{"formula": "KB2BiO6", "sg": "R-3", "xc": "DD-PBE0", "computed direct gap E_g,dir [eV]": 4.988}
{"formula": "Chevrel-phase NpMo₆Se₈", "xc": "DFT-PBEsol", "computed E_g [eV]": 0.00}